Simulation summary

Formula; Space group; System; Functional; Result; observed
monoclinic Ag₈Hg₄CoGe₃O₁₆; No. 5; -; r2SCAN; "density ρ 7.54 g/cm3; decomposition energy ΔE_d (compound minus competing phases) 97 meV/atom; cohesive energy per atom 3.41 eV atom⁻¹"; -
cubic Zr₃Ti; No. 221; -; r2SCAN; "density ρ 6.06 g/cm3; decomposition energy ΔE_d (compound minus competing phases) 102 meV/atom; cohesive energy per atom 5.34 eV atom⁻¹; Fermi-level density of states 1.32 per eV per atom"; -
tetragonal HfW₂; No. 139; -; r2SCAN; "density ρ 17.28 g/cm3; decomposition energy ΔE_d (compound minus competing phases) 192 meV/atom; cohesive energy per atom 7.41 eV atom⁻¹; Fermi-level density of states 0.89 per eV per atom"; HfW2 (Cu2Mg type, Fd-3m): density 17.03 g/cm³
triclinic NiBe₈Si₇As₁₂P₄; No. 1; -; r2SCAN; "density ρ 3.84 g/cm3; decomposition energy ΔE_d (compound minus competing phases) 62 meV/atom; cohesive energy per atom 3.89 eV atom⁻¹; Fermi-level density of states 0.13 per eV per atom"; -
3R-MoSe2; R3m; -; r²SCAN+rVV10; "density ρ 6.79 g/cm3; decomposition energy ΔE_d (compound minus competing phases) -238 meV/atom; cohesive energy per atom 4.53 eV atom⁻¹"; "MoSe2 (P63/mmc): cohesive energy 4.55 eV per atom (heats of formation); MoSe2 (hexagonal, P63/mmc): density 6.9806 g/cm³ (single crystal)"
Au32O; Pm-3m; no spin; r2SCAN; "density ρ 18.26 g/cm3; cohesive energy per atom 3.36 eV atom⁻¹; Fermi-level density of states 0.251 per eV per atom"; -
Zn24Ga24AsO24N23; Cm; -; r2SCAN; "density ρ 5.87 g/cm3; decomposition energy ΔE_d (compound minus competing phases) 97 meV/atom; cohesive energy per atom 4.02 eV atom⁻¹"; -
Fe5Ni6Ge; Immm; -; r2SCAN; "density ρ 8.59 g/cm3; decomposition energy ΔE_d (compound minus competing phases) 21 meV/atom; cohesive energy per atom 4.71 eV atom⁻¹; Fermi-level density of states 0.52 per eV per atom"; -